First-principles data

A free-standing 0.42 nm diameter [110] nanowire of Mo (space group Im-3m) (4 atoms per repeat, 300 K, current along the wire) was studied in RPBE on rescaled r2SCAN geometries (remark: not checked against measurements), where its ballistic conductance equals 4.01 G₀, its specific ballistic conductance G$_{b}$/A equals 2.18 ×10¹⁵ S/m², its area-normalized ballistic conductance relative to bulk equals 1.87 and its electrical conductivity normalized to the bulk value for the same constant relaxation time equals 1.61.
A freestanding [010]-oriented nanowire, 1.05 nm in diameter, of orthorhombic iridium monosilicide (space group Pnma, #62) (20 atoms per repeat, as Ir10Si10, 300 K, current along the wire) was studied in DFT (r2SCAN) (remark: not checked against measurements; magnetic here, unlike the bulk, perhaps spuriously; functionals differ widely on its moments; its moments gain little, and may vanish with more k-points), where its ballistic conductance at -0.2 eV relative to the Fermi level equals 5.45 G₀, its ballistic conductance at -0.1 eV relative to the Fermi level equals 5.71 G₀, its ballistic conductance at +0.1 eV relative to the Fermi level equals 5.92 G₀ and its ballistic conductance at +0.2 eV relative to the Fermi level equals 7.61 G₀.